Computed values

## Be3Zn4S5Se2 [R3m], +4.5% shear strain between [1-100] and [0001]
PET-MAD-S 1.6+D3(BJ) (machine-learned potential) results
strain energy per atom: 4.109 meV/atom
stress in shear: 1.622 GPa

## intermetallic Nb5Pb [Cmmm, orthorhombic], strained +2.4% in shear between [001] and [100]
PET-MAD-S 1.6 (machine-learned potential) results
strain energy per atom: 1.661 meV/atom
stress in shear: 1.223 GPa

## rock-salt ScN, +1% isotropic strain within the (001) plane
DFT-r2SCAN results
strain energy per atom: 2.987 meV/atom
⟨σ_∥⟩ (tension positive): 4.401 GPa

## cadmium arsenide (CdAs2) [I4122, tetragonal], +2% isotropic strain within the (110) plane
WC results
strain energy per atom: 6.250 meV/atom
⟨σ_∥⟩ (tension positive): 1.902 GPa